Simulation summary

DFT-r2SCAN gives ordered TiGe$_{0.5}$Si$_{1.5}$ (C222$_1$, #20) a V/N of 14.4 Å³ per atom.
r²SCAN+rVV10 predicts that Pb3Ti2O7 (Pmm2) has a bulk modulus K of 67 GPa.